First-principles data

Crystal; Space group; Method; Result
Ca2ScF7; P21/c; r²SCAN; E_f -4.24 eV/atom
NiP5O14; P2_1/c, #14; r2SCAN+U; "E_above_hull 64 meV/atom; density 2.88 g/cm³"